{"formula": "SnNb4Ge5", "sg": "R3m", "xc": "PET-MAD-S 1.6 (machine-learned potential)", "remark": "without LO-TO splitting", "highest phonon wavenumber at q = 0 (without LO–TO splitting) [cm^-1]": 259}
{"formula": "Pb2Sb2O7", "sg": "C2/m", "xc": "SOGGA", "remark": "without LO-TO splitting", "highest phonon wavenumber at q = 0 (without LO–TO splitting) [cm^-1]": 791}